Simulation summary

1. orthorhombic Ge3Ti2Zn (010) in Amm2, 5.5 Å film: PBEsol calculated band gap 0.0 eV